Simulation summary

DFT-PBEsol predicts that Sr5Al (space group R32) has a formation energy of 0.12 eV atom⁻¹.
r2SCAN-L gives cubic MgScCu₂ (space group Fm3̄m) a formation energy of -0.21 eV atom⁻¹.
optB88-vdW gives cubic PtGeTe (space group P2₁3) a formation energy of -0.38 eV atom⁻¹.
r2SCAN+D3(BJ) gives rhombohedral ScSiSe₃ (space group R3̄) a formation energy of -1.23 eV atom⁻¹.
DFT (LDA) predicts that orthorhombic Ni₃Au₃Pd₂ (space group C222) (remark: doubtful: it includes the strain energy of another functional's geometry) has a formation energy of 0.10 eV atom⁻¹.
r2SCAN+D4 predicts that cubic BaLa₂S₄ (space group Fd3̄m) (remark: doubtful: it includes the strain energy of another functional's geometry) has a formation energy of -2.49 eV atom⁻¹.
RPA@r2SCAN predicts that MgOF (space group C2/m) has a formation energy of -2.79 eV atom⁻¹.
SCAN+rVV10 predicts that orthorhombic BeCd₂Zn₂Te₅ (space group Imm2) (remark: doubtful: it includes the strain energy of another functional's geometry) has a formation energy of -0.41 eV atom⁻¹.
DFT (LDA) predicts that Ta6CN5 (space group P-31m) has a formation energy of -1.36 eV atom⁻¹.
OFR2 gives rhombohedral In₃Al₂N₂As₃ (space group R3m) a formation energy of -0.20 eV atom⁻¹.
r2SCAN+D3(BJ) gives monoclinic ZrMoS₄ (space group Pm) a formation energy of -1.24 eV atom⁻¹.
DFT-r2SCAN predicts that cubic NaLaRuH₆ (space group F4̄3m) has a formation energy of -0.60 eV atom⁻¹.